Simulation summary

Rh(111) (clean surface), surface Rh atom (bonded to 9 Rh, and to C of the adsorbate; 0.1 Å above the adsorbate-free surface's top heavy atom) beside the adsorbed product of the step Me* → CH2* + H* (earlier: Me is adsorbed alone), coverage 1.01 per nm² by r2SCAN+rVV10 (remark: the product may have lower forms) -> d$_{min}$(Rh–Rh) 2.66 Å, upper end of the Rh–Rh bond-length range 2.74 Å, surface–adsorbate Rh–C bond length 2.01 Å